{"formula": "WMo", "sg": "Amm2", "case": "(010) surface, 4.4 Å film", "xc": "HSE06", "remark": "doubtful: it includes the strain energy of another functional's geometry", "surface energy [J/m^2]": 3.33}
{"formula": "TlCdSbCl6", "sg": "P312", "case": "(11-20) surface, 10.2 Å film", "xc": "r²SCAN", "surface energy [J/m^2]": 0.14}
{"formula": "Ta6WMo", "sg": "I4/mmm", "case": "(100) surface, 11.4 Å film", "xc": "r²SCAN+SOC", "remark": "doubtful: it includes the strain energy of another functional's geometry", "surface energy [J/m^2]": 2.74}
{"formula": "(110)-oriented ordered CdS0.75Se0.25 surface", "sg": "Pmn2_1", "case": "10.9 Å thick film", "xc": "WC", "remark": "doubtful: it includes the strain energy of another functional's geometry", "surface energy [J/m^2]": 0.36}
{"formula": "(11-20)-oriented InSbSe2 surface", "sg": "R-3m", "case": "14.6 Å thick film", "xc": "PET-OMAD-S (machine-learned potential)", "surface energy [J/m^2]": 0.38}
{"formula": "ZrIr2", "sg": "I41/amd", "case": "(001) surface, 6.2 Å film", "xc": "r²SCAN", "surface energy [J/m^2]": 2.58}
{"formula": "(010)-oriented GaCuBeSe3 surface", "sg": "Cm", "case": "7.7 Å thick film", "xc": "PBEsol+U", "remark": "doubtful: it includes the strain energy of another functional's geometry", "surface energy [J/m^2]": 0.43}
{"formula": "(110)-oriented Sn4AuSb2 surface", "sg": "C2/m", "case": "7.9 Å thick film", "xc": "r²SCAN", "surface energy [J/m^2]": 0.23}
{"formula": "(110)-oriented K2RbH2F surface", "sg": "I4/mmm", "case": "8.4 Å thick film", "xc": "r²SCAN", "surface energy [J/m^2]": 0.17}
{"formula": "(110)-oriented PdLiH surface", "sg": "P4/mmm", "case": "3.9 Å thick film", "xc": "PBEsol", "surface energy [J/m^2]": 1.14}
{"formula": "Mg3ScNi4", "sg": "P4/mmm", "case": "(110) surface, 6.5 Å film", "xc": "HSE06", "remark": "doubtful: it includes the strain energy of another functional's geometry", "surface energy [J/m^2]": 1.33}
{"formula": "(0001)-oriented C40 TaGe2 surface", "case": "9.0 Å thick film", "xc": "PET-OMat-S (machine-learned potential)", "remark": "doubtful", "surface energy [J/m^2]": 1.50}
{"formula": "(001)-oriented Ga2IrZr surface", "sg": "Cmcm", "case": "12.8 Å thick film", "xc": "PET-OMAD-S (machine-learned potential)", "surface energy [J/m^2]": 1.78}
{"formula": "(010)-oriented AuAsTe4 surface", "sg": "C2/m", "case": "6.3 Å thick film", "xc": "BLYP", "remark": "doubtful: it includes the strain energy of another functional's geometry", "surface energy [J/m^2]": 0.11}
{"formula": "(100)-oriented Al2Pd8Sb surface", "sg": "C2/m", "case": "6.6 Å thick film", "xc": "HSE06", "remark": "doubtful: it includes the strain energy of another functional's geometry", "surface energy [J/m^2]": 1.65}
{"formula": "NaH3ZnO3", "sg": "P42bc", "case": "(110) surface, 7.6 Å film", "xc": "PET-OMAD-S (machine-learned potential)", "surface energy [J/m^2]": 0.70}
{"formula": "(10-10)-oriented GaCuMn surface", "sg": "P-62m", "case": "20.1 Å thick film", "xc": "HSE06", "remark": "doubtful: it includes the strain energy of another functional's geometry", "surface energy [J/m^2]": 1.11}
{"formula": "(10-10)-oriented AuPdSb2 surface", "sg": "P-3m1", "case": "7.4 Å thick film", "xc": "r²SCAN+SOC", "surface energy [J/m^2]": 0.51}
{"formula": "(10-10)-oriented Cu4Ti3Si2 surface", "sg": "P-62m", "case": "5.2 Å thick film", "xc": "PET-MAD-S 1.6 (machine-learned potential)", "surface energy [J/m^2]": 2.44}
{"formula": "(101)-oriented GaKPo2 surface", "sg": "I4/mcm", "case": "8.2 Å thick film", "xc": "PBEsol", "surface energy [J/m^2]": 0.29}
{"formula": "(11-20)-oriented Ti2ZrHf6 surface", "sg": "P6/mmm", "case": "9.7 Å thick film", "xc": "MACE-MPA-0 (machine-learned potential)", "surface energy [J/m^2]": 1.66}
{"formula": "(100)-oriented SnBa3Cl2 surface", "sg": "Immm", "case": "9.5 Å thick film", "xc": "r²SCAN", "surface energy [J/m^2]": 0.50}
{"formula": "(11-20)-oriented Mo4C3 surface", "sg": "R3m", "case": "4.5 Å thick film", "xc": "HSE12", "remark": "doubtful: it includes the strain energy of another functional's geometry", "surface energy [J/m^2]": 2.73}
{"formula": "(110)-oriented Ag2Au3 surface", "sg": "P4/m", "case": "13.5 Å thick film", "xc": "HSE06", "remark": "doubtful: it includes the strain energy of another functional's geometry", "surface energy [J/m^2]": 1.03}
{"formula": "(100)-oriented AlHg2AgS4 surface", "sg": "I-42m", "case": "14.4 Å thick film", "xc": "PBEsol", "surface energy [J/m^2]": 0.40}
{"formula": "(10-10)-oriented SnY2C surface", "sg": "P6_3/mmc", "case": "12.4 Å thick film", "xc": "PBEsol", "surface energy [J/m^2]": 1.44}
{"formula": "(001)-oriented Sc4CSn2 surface", "sg": "I4/mmm", "case": "22.2 Å thick film", "xc": "r²SCAN+D3(BJ)-ATM", "surface energy [J/m^2]": 0.80}
{"formula": "(110)-oriented ZnNi4Sc5 surface", "sg": "P4/mmm", "case": "8.9 Å thick film", "xc": "PBEsol", "surface energy [J/m^2]": 1.43}
{"formula": "(010)-oriented AcCN2F surface", "sg": "P2_1/m", "case": "12.3 Å thick film", "xc": "SevenNet-0 (machine-learned potential)", "surface energy [J/m^2]": 0.53}
{"formula": "SrMgPd", "sg": "Pnma", "case": "(100) surface, 7.5 Å film", "xc": "mBEEF", "remark": "doubtful: it includes the strain energy of another functional's geometry", "surface energy [J/m^2]": 0.78}
{"formula": "AuGaTe3", "sg": "P-1", "case": "(010) surface, 12.8 Å film", "xc": "r²SCAN", "remark": "doubtful: it includes the strain energy of another functional's geometry", "surface energy [J/m^2]": 0.19}
{"formula": "(001)-oriented InHg2CsSe4 surface", "sg": "I222", "case": "13.8 Å thick film", "xc": "PBEsol", "surface energy [J/m^2]": 0.12}